compound & case & theory & local moment μ_As (within atomic spheres, t = 13.38 fs) [μ_B] & local moment μ_As (within atomic spheres, t = 24.6 fs) [μ_B] & local moment μ_As (within atomic spheres, t = 40.1 fs) [μ_B] & local moment μ_As (within atomic spheres, t = 58.76 fs) [μ_B] & local moment μ_As (within atomic spheres, t = 80.89 fs) [μ_B] & local moment μ_As (within atomic spheres, t = 106.05 fs) [μ_B] \\
\hline
uncovered In₀.₅Ga₀.₅As(110) substrate & recoil ejection of As from the surface, kick along the outward normal to the As atom, which has 2 As-Ga and 1 As-In bonds to the surface and lies 0.18 Å below the highest atom, 1.46 nm² cell at 0 K, one trajectory after a recoil of 7.593 eV & r2SCAN molecular dynamics & 0.00 & 0.00 & 0.31 & 0.46 & 0.99 & 1.09 \\